Calculated properties

Formula & Symmetry & System & Method & Result \\
\hline
Hf₂TiZr₆Ag₃ & Cmmm, #65 & - & DFT (r2SCAN) & lowest optical-branch frequency at the BZ center (negative for an imaginary mode) 84.03 1/cm \\
AgCd₂InS₄ & I-42m, #121 & -4.5% biaxial strain in the (001) plane & DFT (r2SCAN) & a 5.627 Å; c 12.28 Å; ρ 4.918 g/cm^3; ⟨dNN⟩ 2.491 Å; shortest Cd–X distance (X in the first shell) 2.527 Å; longest Cd–neighbour distance in the first coordination sphere 2.527 Å \\